Calculated properties

Q: What does r2SCAN+rVV10 give for a top Zr atom (originally bonded to 6 F) carrying 1 Cl (the surface has 1 F fewer) on β-ZrF4(100) (1.54 nm² cell)?
A: The atomic charge of Zr from Bader analysis is 2.79 e, the outward atomic displacement of Zr is 0.00 Å, the shortest Zr–surface bond length is 2.01 Å and the remaining surface coordination of the Zr atom, ligands excluded is 5.